Calculated properties

r²SCAN run on non-crystalline In-Zn oxide of metal composition In:Zn = 2:1, In atom (bonded to 6 O; 2.69 Å from the defect) at interstitial H (charge +1; as a hydroxyl; nearest metals In at 2.6 Å, In at 2.7 Å, In at 2.8 Å, In at 2.9 Å and In at 3.0 Å) (remark: not checked against measurements; a learned potential made the glass; without the cell's charged background, about 0.2 eV higher per unit of positive charge; with the core hole its sign may differ) finished: initial-state In 1s core-level shift (CLS) from the mean In binding energy in the defect-free film = 0.07 eV, initial-state ΔBE(In 1s) vs. the same atom without the defect = -0.04 eV
r²SCAN run on wurtzite AlN [No. 186], Ca substitutional on Al neighboring a Hf substitutional on Al, charge 0 finished: Bader charge of one N atom 1.3 Å from the defect center = -2.05 e, Bader charge of one N atom 2.1 Å from the defect center = -2.21 e, ⟨q_Bader⟩ over 2 N atoms at 2.7 Å from the defect centre = -2.31 e, Bader charge of one N atom 3.1 Å from the defect center = -2.19 e, Bader charge of one N atom 3.2 Å from the defect center = -2.19 e, Bader charge of one N atom 3.7 Å from the defect center = -2.32 e
transition-state theory with Eckart tunneling on PW6B95-D3(BJ)//ωB97X-D3(BJ) run on the gas-phase protolysis InCp + HCl → InCl + CpH (remark: the same calculation in ωB97M-V missed its lab check on rates) finished: log₁₀ of the second-order rate constant (cm³ molecule⁻¹ s⁻¹) in the infinite-pressure limit at 100 °C = -18.2, log₁₀ of the second-order rate constant (cm³ molecule⁻¹ s⁻¹) in the infinite-pressure limit at 200 °C = -17.0, log₁₀ of the second-order rate constant (cm³ molecule⁻¹ s⁻¹) in the infinite-pressure limit at 300 °C = -16.2, log₁₀ of the second-order rate constant (cm³ molecule⁻¹ s⁻¹) in the infinite-pressure limit at 400 °C = -15.7
r²SCAN run on anatase (TiO2), Zn substitutional on Ti, net spin 1 μB at charge -1 and 0 μB at charge -2 (remark: one charge is never the lowest (negative U); the host also self-traps holes; from an extrapolated curve; such barriers missed their lab check, and real ones can be far lower) finished: classical hole capture barrier at charge -2 from the configuration coordinate diagram = 0.12 eV, activation barrier for capture of a hole at charge -2, Marcus model = 0.14 eV
r2SCAN+rVV10 run on unsupported (0001) nanosheet of 6 cation layers taken from the wurtzite polymorph of GaN (P6_3mc), 2×2 cell, with 4 × (Cl⁻ added on the positive face and H⁺ added on the negative face) per 35 Å² cell (remark: not checked against measurements; the relaxation didn't fully converge) finished: polar displacement at the film centre normalised to bulk, projected on the bulk polarisation direction = 108 %, magnitude of the in-plane relative cation–anion displacement in the middle of the slab = 0.000 Å, mid-film polar displacement δz (cations relative to anions, z toward the positive face) = 0.690 Å
r2SCAN on HSE06 geometries run on zinc-blende InP [No. 216], In vacancy neighboring a H interstitial, charge -1, spin 1/2, about Cs symmetry, nucleus: In with 4 P at 2.54 to 2.57 Å, 2.56 Å from the atom with the most spin, mean of 2 alike finished: net unpaired spin inside the atomic Voronoi polyhedron = 0.002 electrons
GGA-PBEsol run on (11-21) symmetric tilt grain boundary about [1-100] in h.c.p. Ti, pulled along its normal at 0 K with the lateral lattice held, 36-site bicrystal 5.1 Å across at its narrowest with boundaries 13 Å apart, 450 eV cutoff, strain counted from the clean bicrystal's length, tension positive (remark: a lower structure of the boundary may exist; the cell's two boundaries interact) finished: tensile stress at 0% strain = 0.0 GPa, tensile stress at 3% strain = 4.6 GPa, tensile stress at 6% strain = 8.3 GPa, tensile stress at 9% strain = 11.1 GPa, tensile stress at 12% strain = 13.3 GPa, tensile stress at 15% strain = 15.1 GPa
HSE06-D3(BJ)//r2SCAN+rVV10 run on (10-14) MnCl2, reaction Mn* + NMe3(g) → Mn(NMe3)* at a top Mn atom (originally bonded to 5 Cl), 1.58 nm² cell (remark: not checked against measurements) finished: ΔE of ligand uptake = -1.12 eV
HSE06 ΔSCF on r2SCAN+rVV10 geometries run on pristine monoclinic HfO2(001), C atom (in C6H15O3Si; bonded to 3 H and C; one of 3 alike) of reacted Si(OEt)4 (split into C6H15O3Si (on Hf and O) and C2H5O (on Hf)), coverage 0.95 per nm² (remark: its lab check passed, but had no case like this; the surface is metastable, as it has a lower form; other products may be lower) finished: C 1s BE (vs. E_vac of the adsorbate-free surface, one-point calibration to experiment) = 291.11 eV
HSE run on rutile SnO2 [P42/mnm], Al on Sn's site next to Zn on Sn's site, charge -2, spin 1/2, about Cs symmetry, nucleus: Sn with 6 O at 2.02 to 2.09 Å, 4.8 Å from the atom with the most spin (remark: the isotropic part lacks core polarization) finished: tin-119 hyperfine tensor eigenvalue with the smallest absolute value = 15.8 MHz, ¹¹⁹Sn hyperfine A-tensor eigenvalue with the second-largest absolute value = 15.8 MHz, A(¹¹⁹Sn) principal value (largest in magnitude) = 17.1 MHz
RPBE on r2SCAN geometries run on Ni3Si (nickel silicide) [No. 221], Rh substitutional on Ni, rich limits set by the pure elements or spontaneous vacancies, ignoring other compounds (remark: not checked against measurements) finished: heat of solution of bulk rhodium at the Ni-rich limit = 0.15 eV, heat of solution of bulk rhodium at the Si-rich limit = -0.42 eV
PBEsol on HSE06 geometries run on beta-Si3N4, Os substitutional on Si, charge +2, spin 1, about Cs symmetry, nucleus: Si with 4 N at 1.71 to 1.79 Å, 3.1 Å from the atom with the most spin, mean of 2 alike (remark: the ground state is unsure) finished: net unpaired spin inside the atomic Voronoi polyhedron = 0.013 electrons
r2SCAN with a full core hole run on amorphous oxide with a metal composition of In:Ga:Zn = 3:1:1, mean spectrum of 8 random O atoms, defect-free, quenched sample 8, 1 eV broadening, energy scale calibrated to ZnO's measured peak (remark: not checked against measurements; a learned potential made the glass) finished: absolute height of the 1st of 2 peaks in the oxygen K-edge absorption spectrum = 0.91 Mb, maximum cross-section σ_max of O K-edge absorption peak 2 of 2 = 0.74 Mb
transition-state theory with Eckart tunneling on r2SCAN-D4//ωB97X-D3(BJ) run on gas-phase ligand exchange via proton transfer ZrF4 + CH3CH(CH3)OH → Zr(CH3CH(CH3)O)F3 + HF (remark: the same calculation in ωB97M-V missed its lab check on rates; overstated, as the saddle lies below the reactants) finished: log₁₀ of the second-order rate constant (cm³ molecule⁻¹ s⁻¹) in the infinite-pressure limit at 100 °C = -14.2, log₁₀ of the second-order rate constant (cm³ molecule⁻¹ s⁻¹) in the infinite-pressure limit at 200 °C = -13.8, log₁₀ of the second-order rate constant (cm³ molecule⁻¹ s⁻¹) in the infinite-pressure limit at 300 °C = -13.9, log₁₀ of the second-order rate constant (cm³ molecule⁻¹ s⁻¹) in the infinite-pressure limit at 400 °C = -14.1
rev-vdW-DF2//r2SCAN+rVV10 run on bare GaAs(110), etch step (*As)2(*AsBr)GaBr → the surface without it + GaBr(g) (GaBr leaving; once the site has reacted with 1 Br2), 1.35 nm² cell (remark: not checked against measurements; a spin crossing wasn't calculated; a structure isn't fully relaxed; it's only for a move to another site; the saddle may be that of another motion) finished: activation barrier = 2.07 eV, activation energy of the reverse reaction starting from the adsorbed products = 0.98 eV
binary-encounter-Bethe (BEB) theory on G0W0 levels//ωB97X-D3(BJ) run on gaseous SiHMe2Cl, name: chlorodimethylsilane (remark: not checked against measurements) finished: total cross section for ionization by electron impact at 12 eV = 0.180 Å², total cross section for ionization by electron impact at 15 eV = 1.54 Å², total cross section for ionization by electron impact at 20 eV = 4.88 Å², total cross section for ionization by electron impact at 30 eV = 9.44 Å², total cross section for ionization by electron impact at 50 eV = 12.8 Å², total cross section for ionization by electron impact at 70 eV = 13.3 Å²
r2SCAN on HSE06 geometries run on wurtzite ZnO [No. 186], Ag substitutional on Zn neighboring a F substitutional on O, charge +1, spin 1/2, about Cs symmetry, nucleus: Ag with 3 O at 2.05 to 2.14 Å, part of the defect and with the most spin (remark: transition-metal guests' couplings missed their lab check; the orbital term is left out, and may be large) finished: isotropic hyperfine coupling constant of ¹⁰⁷Ag = 47.2 MHz, ¹⁰⁷Ag dipolar hyperfine coupling T (A∥ = a_iso + 2T) = 22.9 MHz
HSE run on H_i defect in amorphous In-La oxide, cation ratio In:La = 5:1, Fermi level at the conduction band minimum, against ½H2 (remark: a learned potential made the glass; not checked against measurements; some of its traps are shallow in r2SCAN, and may ionise in a larger cell) finished: formation energy spread (1σ) over sites at charge -1 = 0.40 eV
RPBE run on intermetallic Cu3Sn [No. 59], D0a structure, axes b < c < a, in tension along [100], other stresses relaxed (remark: the same calculation in r2SCAN missed its lab check) finished: ideal tensile strength (first maximum of the true stress) = 4.92 GPa
harmonic transition-state theory on rev-vdW-DF2 run on CHNH* → CH* + NH* on the Al/Cu-terminated θ-CuAl2(101) surface (remark: this method missed its lab check on barriers) finished: base-10 logarithm of the forward reaction rate constant in s⁻¹ at 200 °C = -0.2, base-10 logarithm of the forward reaction rate constant in s⁻¹ at 300 °C = 2.1, base-10 logarithm of the forward reaction rate constant in s⁻¹ at 400 °C = 3.8, lg(k_rev/s⁻¹) at 300 °C, site-normalised, unit coverages = -2.1
binary-encounter-Bethe (BEB) theory on G0W0 levels//ωB97X-D3(BJ) run on gaseous AlMe2(NH2), name: amidodimethylaluminium (remark: not checked against measurements) finished: Maxwell-averaged electron ionisation rate coefficient ⟨σv⟩ at Te = 2 eV = 3.3e-16 m³/s, Maxwell-averaged electron ionisation rate coefficient ⟨σv⟩ at Te = 3 eV = 2.7e-15 m³/s, Maxwell-averaged electron ionisation rate coefficient ⟨σv⟩ at Te = 5 eV = 1.8e-14 m³/s, Maxwell-averaged electron ionisation rate coefficient ⟨σv⟩ at Te = 10 eV = 9.1e-14 m³/s
TASK run on hydrogen interstitial near the heterointerface of an amorphous ZrO2 film on amorphous Al2O3, 0.3 Å into the amorphous Al2O3 from interface 2, bonded to 1 O at charge +1, bonded to 2 Zr at charge -1 (remark: one site in one model; the H stays a proton, with its electrons on the stack's own atoms; the same calculation in HSE06 missed its lab check) finished: Hubbard U of the defect level, U_eff, with q = 0 as the middle charge state = -2.64 eV
r2SCAN on HSE06 geometries run on α-quartz GeO2 [P3121], Al on Ge's site next to N on O's site, charge 0, spin 1, about C1 symmetry, nucleus: Ge with 3 O at 1.73 Å and 1 N at 1.88 Å, 1.88 Å from the atom with the most spin finished: ⁷³Ge NQCC (eQV_zz/h) = -19.5 MHz, net unpaired spin inside the atomic Voronoi polyhedron = -0.005 electrons
HSE run on zinc-blende GaP [No. 216], As substitutional on Ga, net spin 0 μB at charge 0 and 1 μB at charge -1 finished: (0/-) defect level above the top of the valence band = 2.14 eV, (0/-) defect level below the bottom of the conduction band = 0.12 eV